First-principles data

We ran r²SCAN+rVV10 on C13H12N4O7 (space group P-1) and found that its ΔHf is -0.28 eV/atom.

When the rubidium platinum tungsten oxide RbPtWO6 (space group Imma) is calculated with r²SCAN, the density of states at the Fermi level is 0.29 per eV per atom.

When NiRu2 (space group Cmcm) is calculated with r²SCAN, the Ni 3d partial density of states at the Fermi level per eV per Ni atom is 1.03 and the Ru 4d partial density of states at the Fermi level per eV per Ru atom is 1.07.

We ran r²SCAN on the Y-Rh-Al compound YRh2Al2 (space group P4/nmm) and found that its calculated energy band gap is 0.00 eV.

We ran r²SCAN+rVV10 on Ni(ClO4)2 (space group R-3) and found that its Cl quadrupolar coupling constant CQ (absolute value) is 6.71 MHz and its frequency of the uppermost Cl NQR line is 3.35 MHz.

We ran r²SCAN on CuMg(SO4)2 (space group P21/c) and found that its G is 43.7 GPa, its E-modulus is 108 GPa, its Poisson's ratio (μ) is 0.23, its ρ_calc is 3.36 g/cm3, its inverse volume compressibility is 57.6 GPa and its universal elastic anisotropy (AU) is 0.92.

We ran r²SCAN on the Ir-Pt-Ga compound IrPt2Ga8 (space group C2/m) and found that its ħω_p is 4.55 eV, its Fermi-surface rms average of vF is 7.19 ×10⁵ m/s, its bulk resistivity × electron mean free path is 18.2 ×10⁻¹⁶ Ω m², its minimum plasma energy ħω_p is 3.92 eV, its highest plasma frequency ωp in any direction is 5.37 eV and its product of resistivity and electron mean free path along the most favourable axis is 14.1 ×10⁻¹⁶ Ω m².

When YAgSe2 (orthorhombic, AgErSe2 type, P212121) is measured, the density is 5.79 g/cm³ (X-ray density). When the yttrium silver selenide YAgSe2 (space group P-421m) is calculated with r²SCAN, the G is 28.2 GPa, the E-modulus is 72.8 GPa, the Poisson's ratio (μ) is 0.29, the ρ_calc is 5.98 g/cm3, the inverse volume compressibility is 58.6 GPa and the universal elastic anisotropy (AU) is 0.29.